With r2SCAN on HSE06 geometries, we obtain for O(N)-Zn(Al) in w-aluminum nitride (charge +1, spin 1/2, about Cs symmetry, nucleus: N with 4 Al at 1.89 Å, 2.95 Å from the atom with the most spin, mean of 2 alike) (remark: in a test radical the isotropic part was over 25% off the all-electron value) an isotropic part of the nitrogen-14 hyperfine tensor of 2.82 MHz and a nitrogen-14 anisotropic hyperfine parameter (A∥ − a)/2 of 2.54 MHz.
Calculations on Al(B)-B(N) in h-boron nitride (space group No. 194) (at the measured lattice, charge +1, spin 1/2, about Cs symmetry, nucleus: N with 3 B at 1.45 to 1.47 Å, 2.41 Å from the atom with the most spin, mean of 2 alike) with DD-PBE0 on HSE06 geometries yield an isotropic part of the nitrogen-14 hyperfine tensor of 2.05 MHz, a nitrogen-14 anisotropic hyperfine parameter (A∥ − a)/2 of 1.78 MHz, a ¹⁴N nuclear quadrupole coupling constant of -0.41 MHz and a Voronoi spin population of the atom of 0.029 electrons.
Calculations on As(N)-F(i) in wurtzite gallium nitride (space group No. 186) (charge 0, spin 1/2, about Cs symmetry, nucleus: N with 4 Ga at 1.92 to 1.98 Å, 3.17 Å from the atom with the most spin) with HSE (remark: this charge is never the stable one) yield an isotropic part of the nitrogen-14 hyperfine tensor of 16.2 MHz, a nitrogen-14 anisotropic hyperfine parameter (A∥ − a)/2 of 5.30 MHz, a ¹⁴N nuclear quadrupole coupling constant of 0.47 MHz, a quadrupole asymmetry parameter of 0.61, a Voronoi spin population of the atom of 0.101 electrons and a s-orbital spin population in the atom's PAW sphere of 0.007 electrons.
With PBEsol on HSE06 geometries, we obtain for the point defect Ni(Si) in sinoite (disilicon dinitride oxide) (charge -1, spin 3/2, about C1 symmetry, nucleus: N with 2 Si at 1.68 Å and 1 Ni at 1.88 Å, 1.88 Å from the atom with the most spin, mean of 2 alike) an isotropic part of the nitrogen-14 hyperfine tensor of 11.6 MHz, a nitrogen-14 anisotropic hyperfine parameter (A∥ − a)/2 of 2.03 MHz, a ¹⁴N nuclear quadrupole coupling constant of -1.46 MHz and a Voronoi spin population of the atom of 0.235 electrons.
Calculations on C(O)-N(O) in ferroelectric orthorhombic hafnium oxide (charge 0, spin 1/2, on the O site with 4 Hf at a mean 2.18 Å and the O site with 4 Hf at a mean 2.18 Å, about C1 symmetry, nucleus: N with 1 C at 1.45 Å and 4 Hf at 2.13 to 2.53 Å, part of the defect, 1.45 Å from the atom with the most spin) with r2SCAN on HSE06 geometries (remark: the electron may be partly the host's own; in a test radical the isotropic part was over 25% off the all-electron value) yield an isotropic part of the nitrogen-14 hyperfine tensor of 8.28 MHz and a nitrogen-14 anisotropic hyperfine parameter (A∥ − a)/2 of 7.08 MHz.
With PBEsol on HSE06 geometries, we obtain for La(Zr)-N(O) in monoclinic zirconia (space group No. 14) (charge -1, spin 1/2, on the O site with 4 Zr at a mean 2.21 Å, about C1 symmetry, nucleus: N with 3 Zr at 2.19 to 2.28 Å and 1 La at 2.44 Å, part of the defect and with the most spin) (remark: this charge is never the stable one) an isotropic part of the nitrogen-14 hyperfine tensor of 14.8 MHz, a nitrogen-14 anisotropic hyperfine parameter (A∥ − a)/2 of 31.6 MHz, a ¹⁴N nuclear quadrupole coupling constant of 4.97 MHz and a Voronoi spin population of the atom of 0.710 electrons.